DFT (LDA) gives the neutral C_S defect (site 2 of 2) in rhombohedral CS₄Se₃Y₈ in R-3m, #166 (pure-element reservoirs, 32-atom supercell) (remark: doubtful: it includes the strain energy of another functional's geometry) a formation energy of 3.56 eV.

HISS gives the P_Se defect in trigonal CoSe in P-3m1, #164 (1 of 18 replaced) (remark: doubtful: the cells may be in different spin or electronic states, so their differences needn't come from the stated change) a density of states within about 0.4 eV of the Fermi level of 0.430 states/eV per atom.

DFT-HSE06 predicts that the (010) surface of CaBi2O4 in C2/m (8.8 Å film) has a surface energy of 0.80 J/m².

DFT-r2SCAN gives tetragonal CoIr₂Ru(110) surface in P4/mmm, #123 (slab thickness = 7.5 Å) (remark: doubtful) a work function of 5.10 eV.

DFT-r2SCAN gives rhombohedral Fe₄S₃Se₃ in R32, #155 a density of states within about 0.4 eV of the Fermi level of 0.766 states/eV per atom, a spin polarisation near the Fermi level of -35.75 % and a largest spin moment on one atom of 3.146 μB.

WC gives cubic Ge₃N₄ in I-43d, #220 (remark: doubtful: it includes the strain energy of another functional's geometry) a formation energy of -0.06 eV per atom. Measurements on Ge3N4 (phase not stated) find a formation enthalpy of -65.3 kJ/mol (298 K).

v2-sregTM gives Cd substituting for In in Pd2InGa in P4/mmm (1 in 8) a density of states within about 0.4 eV of the Fermi level of 0.343 states/eV per atom.

DFT-PBEsol gives the neutral Va_Ac defect in rhombohedral Ac₂H₄S in R-3m, #166 (49-atom simulation cell) (remark: doubtful) a net spin moment of the cell of 3 μB.

DFT-HSE06 predicts that tetragonal Ag₂HgI₄ in I-42m, #121 has a formation energy of -0.50 eV per atom.

DFT-HSE06 gives a (001) film of RhPt2 (about 12 Å thick) a density of states within about 0.2 eV of the Fermi level of 1.270 states/eV per atom.

DFT-HSE06 predicts that cubic CoGaMnPt in F-43m, #216 has a calculated band gap of 0.00 eV.

DFT-r2SCAN gives orthorhombic CaGe₅Pt₂SiSr in Amm2, #38 a mean distance from Ca to its 18 nearest neighbours of 3.401 Å.